Simulation summary

B19 MoPt, biaxially strained by +0.75% in the (010) plane; PBEsol; maximum first-shell bond length around platinum: 2.822 Å; strain perpendicular to the (010) plane: -0.419 %